Computed values

PBEsol with spin–orbit coupling run on V-W-Mo compound VWMo₂ (#225) finished: electron–phonon coupling constant λ = 0.24, percentage of the electron-phonon coupling constant λ from the three lowest branches = 25 %, superconducting T_c = 0.00 K, anisotropic superconducting transition temperature = 0.00 K, renormalized Sommerfeld coefficient γ_0(1 + λ_ep) = 5.7 mJ/(K² mol of formula units), DOS at E_F summed over both spin channels = 0.49 per eV per atom
DFT-r2SCAN run on Lu-Co-Ga compound LuCoGa₅ (#123) finished: one-dimensional r.m.s. amplitude of vibration of lutetium atoms at 298 K = 0.066 Å, one-dimensional r.m.s. amplitude of vibration of cobalt atoms at 298 K = 0.071 Å, one-dimensional r.m.s. amplitude of vibration of gallium atoms at 298 K = 0.088 Å
DFT-r2SCAN run on neodymium beryllium chromium sulfide Nd₃BeCrS₇ (#173), for T = 300 K finished: κ-weighted median phonon group velocity for transport along the most conductive direction = 2.1 km/s, median phonon lifetime (heat-carrying modes, κ_max direction) = 16 ps
DFT-r2SCAN run on ZnIr2S4 (Fd-3m) finished: one-dimensional r.m.s. amplitude of vibration of zinc atoms at 298 K = 0.088 Å, one-dimensional r.m.s. amplitude of vibration of iridium atoms at 298 K = 0.057 Å, one-dimensional r.m.s. amplitude of vibration of sulfur atoms at 298 K = 0.067 Å
DFT-r2SCAN run on AlGaMgSeTe₃ (#1) (remark: signs depend on the cell's orientation) finished: second-order non-linear optical coefficient d16 = -5.36 pm/V, second-order non-linear optical coefficient d23 = 4.03 pm/V, second-order non-linear optical coefficient d12 = 2.37 pm/V, second-order non-linear optical coefficient d33 = 0.22 pm/V
DFT-r2SCAN run on pentatitanium trisilicide (Ti₅Si₃) (#193) finished: one-dimensional r.m.s. amplitude of vibration of titanium atoms at 0 K = 0.041 Å, one-dimensional r.m.s. amplitude of vibration of silicon atoms at 0 K = 0.047 Å
DFT-r2SCAN run on Al₂CaN₄Si (#31) finished: stiffness coefficient c11 = 304 GPa, stiffness coefficient c12 = 158 GPa, stiffness coefficient c13 = 115 GPa, stiffness coefficient c22 = 263 GPa, stiffness coefficient c23 = 76.7 GPa, stiffness coefficient c33 = 364 GPa
DFT-r2SCAN run on niobium oxytrichloride (NbOCl₃) (#113) finished: ordinary refractive index = 1.933, refractive index n_c (E ∥ c) = 2.020
r²SCAN+rVV10 run on C₁₂H₈O₁₄Sr₂ (#2) finished: shortest H–O bond length = 0.97 Å, shortest H–C bond length = 1.08 Å, shortest C–O bond length = 1.23 Å, d_NN(C–C) = 1.39 Å, shortest Sr–O bond length = 2.49 Å
DFT-r2SCAN run on Ti-Rh-Bi compound TiRhBi (#216) finished: Ti phonon band center = 208 1/cm, Rh phonon band center = 163 1/cm, Bi phonon band center = 112 1/cm
DFT-r2SCAN run on sodium hexafluoroaluminate (Na₃AlF₆) (#14) finished: mean Na on-site force constant = 61 N/m, mean Al on-site force constant = 408 N/m, mean F on-site force constant = 130 N/m
r²SCAN+rVV10 run on As₂MnS₄ (#12), for T = 300 K finished: median phonon MFP for thermal transport = 15 nm, median group velocity of heat-carrying phonons = 2.2 km/s, κ-weighted median phonon relaxation time = 5.8 ps
DFT-r2SCAN run on yttrium scandium sulfide Y₃ScS₆ (#11) (remark: without LO-TO splitting) finished: highest-frequency Γ mode without LO–TO splitting = 360 1/cm
HSE06 with spin–orbit coupling run on Ba₄ORbSb₃ (#140) finished: thermoelectric power of the undoped crystal at 900 K = -408 uV/K
r²SCAN with spin–orbit coupling run on P₁₀Si₇Sr (#1), hole carriers (remark: The undoped crystal's own electrons and holes change the coefficient by 10 μV/K or more up to 10¹⁹ per cm³ at 900 K, and the second set's often at heavier doping and lower temperature too. Those values hang on the gap, and on giving electrons and holes the same relaxation time. r2SCAN usually makes a gap too narrow. HSE06 gives these bands a gap of 1.36 eV) finished: Seebeck coefficient at 300 K and a carrier concentration of 1e+18 cm⁻³ = 591 uV/K, Seebeck coefficient at 300 K and a carrier concentration of 1e+19 cm⁻³ = 393 uV/K, Seebeck coefficient at 300 K and a carrier concentration of 1e+20 cm⁻³ = 203 uV/K, Seebeck coefficient at 300 K and a carrier concentration of 1e+21 cm⁻³ = 49 uV/K
r²SCAN+rVV10 run on Sr5As2OSe (Cmc21), at 300 K finished: frequency at 50% cumulative lattice thermal conductivity = 41 1/cm, frequency at 90% cumulative lattice thermal conductivity = 141 1/cm